Formula; Symmetry; Case; Method; Remark; Substitutional energy [eV]
tetragonal stannous oxide; -; iron replacing tin, 1 in 16; rVV10; -; 1.38
Cd2HgSe2Te; Cm; As substituting for Se (site 3 of 4), 1 in 12; r2SCAN; -; 1.82
Co2Sn13; #2; germanium replacing tin (site 1 of 7), 1 in 26; MACE-MPA-0 (machine-learned potential); -; -0.07
Zr3S2Se4; #156; nitrogen replacing selenium (site 4 of 4), 1 in 16; rVV10; -; 1.03
D022 titanium trialuminide; #139; platinum replacing aluminum (site 2 of 2), 1 in 27; r2SCAN; -; -0.85
La5Co2Te; #69; nickel replacing cobalt, 1 in 8; MACE-MPA-0 (machine-learned potential); -; -0.41
B20 cobalt monosilicide; #198; indium replacing cobalt, 1 in 16; HSE06; doubtful: it includes the strain energy of another functional's geometry; 4.89
iridium pernitride; #14; silicon replacing iridium, 1 in 12; PBEsol; doubtful: the cell isn't fully relaxed; -1.36
ZrTiMoCu; #216; tantalum replacing titanium, 1 in 8; r2SCAN; -; 0.29
Cs3TeO3F3; #146; chlorine replacing oxygen, 1 in 9; r2SCAN+D3(BJ)-ATM; doubtful: it includes the strain energy of another functional's geometry; 0.87
Mg6ZnIn2; P-62m; Al substituting for Mg (12-fold site), 1 in 18; r2SCAN+SOC; doubtful: it includes the strain energy of another functional's geometry; 0.25
HfSn3S7Se; #160; antimony replacing tin, 1 in 12; r2SCAN+D3(BJ); -; 0.95
TaW4Mo3; #47; rhenium replacing molybdenum (site 1 of 2), 1 in 12; PBEsol; -; 0.04
BaAu8Cu4; C2/m; Ag substituting for Au (14-fold site), 1 in 16; HSE06; -; 0.04
MgScSe2; #160; phosphorus replacing selenium (site 1 of 2), 1 in 14; PBEsol; -; 0.64
CaSnN2; I-42d; P substituting for N, 1 in 16; HSE06; -; 0.23
wurtzite boron phosphide; -; lithium replacing boron, 1 in 24; r2SCAN; -; 3.77
Sr8RhAu2; #12; platinum replacing gold, 1 in 6; optB88-vdW; doubtful: it includes the strain energy of another functional's geometry; -0.34
YSi3; #139; ytterbium replacing yttrium (site 1 of 2), 1 in 8; HSE06; -; 0.61
Pd9Al2Bi; #123; cadmium replacing bismuth, 1 in 4; PBEsol; -; -0.03
CsCl-type IrAl; -; platinum replacing iridium, 1 in 16; PET-OMat-S (machine-learned potential); -; 0.51
CdZn2Te3; #9; copper replacing cadmium, 1 in 6; r2SCAN+D3(BJ)-ATM; doubtful: it includes the strain energy of another functional's geometry; 1.43
ordered In0.5Al0.5As0.625Sb0.375; #8; phosphorus replacing arsenic (site 3 of 5), 1 in 10; LDA; doubtful: it includes the strain energy of another functional's geometry; -0.05
Pd2Ge; #139; bismuth replacing germanium, 1 in 8; r2SCAN+SOC; doubtful: it includes the strain energy of another functional's geometry; 1.56
BaAu2GeTe4; #23; silicon replacing germanium, 1 in 4; r2SCAN; -; -0.12
BiNbO4; C2/c; W substituting for Nb, 1 in 4; HSE06; doubtful: it includes the strain energy of another functional's geometry; 3.01
Mg4ScRh5; P4/mmm; Ca substituting for Mg (next to 5 Mg, 8 Rh and 1 Sc), 1 in 16; vdW-DF3-opt1; doubtful: it includes the strain energy of another functional's geometry; 0.60
Nb5Te4; #87; nitrogen replacing tellurium, 1 in 12; PET-OMAD-S (machine-learned potential); -; -0.02
ThSnI6; #163; yttrium replacing thorium, 1 in 4; PET-OMat-S+D3(BJ) (machine-learned potential); -; 0.32
magnesium silicide; #225; zirconium replacing magnesium, 1 in 32; PET-OMat-S (machine-learned potential); -; 0.00
Rb2NaInI4; #10; thallium replacing indium, 1 in 4; MACE-MPA-0 (machine-learned potential); -; -0.43
K2NiF4-type barium orthostannate; -; silicon replacing oxygen (next to 1 Sn), 1 in 20; PBEsol; -; 7.80